Computed values

## Lu2NiGe3 (space group P6/mmm, no. 191), compare: mixture
RPBE against the same mixture results
energy in RPBE above the mixture of its competing phases: 52 meV per atom

## CrB3P5 (space group P3m1, no. 156), compare: mixture
RPBE against the same mixture results
energy in RPBE above the mixture of its competing phases: 32 meV per atom

## tetragonal RbCrF3 perovskite (space group I4/mcm), compare: mixture
RPBE against the same mixture results
energy in RPBE above the mixture of its competing phases: 89 meV per atom

## ZnB2O4 (space group I-4), compare: mixture
RPBE against the same mixture results
energy in RPBE above the mixture of its competing phases: 71 meV per atom

## NaAgTiF6 (space group P-31c), compare: mixture
RPBE against the same mixture results
energy in RPBE above the mixture of its competing phases: 19 meV per atom

## Heusler Co2TaAl, compare: mixture
RPBE against the same mixture results
energy in RPBE above the mixture of its competing phases: -79 meV per atom

## BaCu2Sn2 (space group C2/m, no. 12), compare: mixture
RPBE against the same mixture results
energy in RPBE above the mixture of its competing phases: 5 meV per atom

## Na4SrSI4 (space group Pmmn, no. 59), compare: mixture
RPBE against the same mixture results
energy in RPBE above the mixture of its competing phases: 38 meV per atom

## Li4Pt3O8 (space group R-3m, no. 166), compare: mixture
RPBE against the same mixture results
energy in RPBE above the mixture of its competing phases: 31 meV per atom

## Cs3InH6 (space group C2/m), compare: mixture
RPBE against the same mixture results
energy in RPBE above the mixture of its competing phases: 83 meV per atom

## BaBe(OH)4 (space group I4cm, no. 108), compare: mixture
RPBE against the same mixture results
energy in RPBE above the mixture of its competing phases: 40 meV per atom

## NaLi2AlF6 (space group Pc), compare: mixture
RPBE against the same mixture results
energy in RPBE above the mixture of its competing phases: 36 meV per atom

## delafossite CuFeO2 (space group R-3m), compare: mixture
RPBE against the same mixture results
energy in RPBE above the mixture of its competing phases: 28 meV per atom

## Na2Mn3Cl8 (space group R-3m, no. 166), compare: mixture
RPBE against the same mixture results
energy in RPBE above the mixture of its competing phases: 5 meV per atom

## K2AgF6 (space group C2/m, no. 12), compare: mixture
RPBE against the same mixture results
energy in RPBE above the mixture of its competing phases: -15 meV per atom

## PdSnF8 (space group Imm2), compare: mixture
RPBE against the same mixture results
energy in RPBE above the mixture of its competing phases: 42 meV per atom

## CaSi(OH)6 (space group R3), compare: mixture
RPBE against the same mixture results
energy in RPBE above the mixture of its competing phases: 90 meV per atom

## CoH3TeO6 (space group P63, no. 173), compare: mixture
RPBE against the same mixture results
energy in RPBE above the mixture of its competing phases: 20 meV per atom

## Co2O2(SO4)·2H2O (space group I-4), compare: mixture
RPBE against the same mixture results
energy in RPBE above the mixture of its competing phases: -12 meV per atom

## Mg5Ir2Pt (space group I41/amd, no. 141), compare: mixture
RPBE against the same mixture results
energy in RPBE above the mixture of its competing phases: 49 meV per atom

## Cu3ScAl4O12 (space group Im-3, no. 204), compare: mixture
RPBE against the same mixture results
energy in RPBE above the mixture of its competing phases: 76 meV per atom

## Ag3Mg8Al3S14 (space group P21), compare: mixture
RPBE against the same mixture results
energy in RPBE above the mixture of its competing phases: -15 meV per atom

## WFe4Al3 (space group Im-3m, no. 229), compare: mixture
RPBE against the same mixture results
energy in RPBE above the mixture of its competing phases: -41 meV per atom

## GdTa4C5 (space group R-3m, no. 166), compare: mixture
RPBE against the same mixture results
energy in RPBE above the mixture of its competing phases: -2 meV per atom